barium zirconate (100) [Pm-3m] with a tin(110) [I4_1/amd] overlayer, fit 2 by r²SCAN+rVV10 (remark: this method failed a lab check: work of separation) → ideal work of separation 0.658 J m⁻²
indium phosphide (110) [F-43m] with a cesium bromide (110) [Pm-3m] overlayer by r²SCAN+rVV10 → ideal work of separation 0.383 J m⁻², closest atomic contact across the interface 3.25 angstrom, interface dipole Δ -1.67 eV